Simulation summary

Formula; Space group; System; Method; Result
Sr3Ru2MnO9; P63mc; -; PBE+U; calculated band gap on the k-point mesh, which may exceed the true gap (0 if below 0.1 eV) 0.64 eV
orthorhombic TiSiO4; No. 65; -3% biaxial strain in the (001) plane; PET-MAD-S 1.6 (machine-learned potential); atomic volume 8.7 Å³ per atom